Computed values

ωB97X-D3(BJ) run on gaseous AlMe2(OCH2CF3)⁺, doublet, rearranged, cation of: dimethyl(2,2,2-trifluoroethoxo)aluminium finished: zero-point energy = 3.215 eV
ωB97M-V/SMD//B3LYP-D4 run on SiGe oxide etching by HF2⁻(aq) (cluster Ge(OH)3-OSiH3, Ge-O bond broken), 3 further explicit waters, etchant at 1 mol/L, associative path (remark: this method missed its lab check) finished: Gibbs free energy of activation ΔG‡ at 25 °C for the greatest climb from the reactants or any previously reached minimum = 33.1 kJ mol⁻¹, common logarithm of the transition-state theory (TST) rate per bond per second in 1 molar etchant at 25 °C = 7.0, base-10 logarithm of the second-order rate constant per bond in L/(mol·s) from the Eyring equation at 25 °C and infinite dilution = 7.0
ωB97M-V//r2SCAN+rVV10 run on amorphous Si3N4 with 4.3 NH2 and 4.3 NH per nm², aniline adsorbed, 1.16 nm² cell (remark: not checked against measurements; one patch of a glass that a learned potential made; the reference surface relaxed to a lower form; the slab has a lower form) finished: molecular adsorption energy (negative if bound) = -0.91 eV
r2SCAN+rVV10 run on vacancy-compensated Y-doped Pca2₁ Hf0.5Zr0.5O2, Y on 6.25% of cation sites and vacancies on 1.56% of O sites, (111) film at +1% biaxial strain, one quasi-random Hf15Zr15Y2O63 cell, single domain, axis 1 the long one and 3 along the polarization as counted from fluorite (remark: not checked against measurements) finished: stiffness tensor element c44 = 84 GPa, stiffness tensor element c55 = 74 GPa, stiffness tensor element c66 = 111 GPa